Formula & Symmetry & Method & Largest Zr–ligand distance in the first coordination shell [Å] \\
\hline
ordered Hf$_{0.75}$Zr$_{0.25}$O$_2$ & Amm2, no. 38 & r2SCAN & 2.071 \\